Simulation summary

At the PET-OMat-S (machine-learned potential) level, a (112̄0)-oriented rhombohedral MgCd₃STe₃ surface [R3m, rhombohedral] (film thickness 6.7 Å) shows a surface energy of 0.24 J/m². At the HSE06 level, Sr-site Na (NaSr) in orthorhombic SrLaAuSTe₂ [Cmcm, orthorhombic] (1 out of 6) (remark: doubtful: the cells may differ in a second way, such as a distortion that only some of them made, so their differences needn't come from the stated change) shows a theoretical widest gap near the Fermi level of 1.372 eV and a theoretical gap between filled and empty levels of 0.000 eV. At the r2SCAN level, Mg-site Li (LiMg) (site 1 of 2) in monoclinic Mg₂HfZrN₄ [P2/m, monoclinic] (1 out of 8) shows a lattice constant a of 5.438 Å, a lattice constant b of 3.199 Å, a lattice constant c of 5.545 Å, a mean distance from the doped site to its 6 nearest neighbours of 2.317 Å and a change in volume per atom of -0.004 %. According to PBEsol, monoclinic Sr₃Ca₃Sn₁₀ [C2, monoclinic] has a density of states within about 0.4 eV of the Fermi level of 0.398 states/eV per atom, a shear modulus (Hill average) of 20.70 GPa, a Young's modulus (Hill average) of 52.55 GPa, a highest zone-centre vibration of the computed cell of 160.8 cm⁻¹, an energy of mixing from Sr3Sn5 and Ca3Sn5 in the Cmcm structure of 15.09 meV/atom and a Poisson's ratio (Hill average) of 0.269. According to PBEsol, Te-site W (WTe) in β-tellurium trioxide (1 out of 8) (remark: doubtful: two programs disagree under PBEsol) has a substitution energy of -4.75 eV. According to HSE06, a (010)-oriented orthorhombic SrAgAl₂Si surface [Imm2, orthorhombic] (film thickness 4.4 Å) has a work function of 3.40 eV. At the PBEsol level, orthorhombic Co₂PtNi₃ [Amm2, orthorhombic] shows a lowest optical phonon at the zone centre (negative if imaginary) of 92.39 cm⁻¹. According to HSE06, N-site B (BN) (next to 1 Mo and 5 Ta) in monoclinic Ta₃MoN₄ [P2/m, monoclinic] (1 out of 16) has a density of states within about 0.4 eV of the Fermi level of 0.251 states/eV per atom. According to MS-B86bl, neutral interstitial S (Sᵢ) in tetragonal CdHg₂S₃ [I4̄m2, tetragonal] (30 atoms per supercell) has a theoretical widest gap near the Fermi level of 0.230 eV and a theoretical gap between filled and empty levels of 0.230 eV. At the PBEsol level, Te substituting for Cl (site 1 of 2) in CaHCl2 [P-1] (1 in 20) shows a net spin moment of the cell of 1 μB. According to r2SCAN, B-site Al (AlB) in rhombohedral SrGa₂B₂O₇ [R32, rhombohedral] (1 out of 8) has a substitution energy of 0.30 eV. According to PBEsol+DMFT, a neutral vacant O site (VO) (site 1 of 2) in tetragonal Sr₂Ti₂O₅ [P4/mmm, tetragonal] (36 atoms per supercell) has a largest lasting moment of a d shell in the paramagnet of 0.227 μB and a largest instantaneous moment of a d shell of 1.362 μB.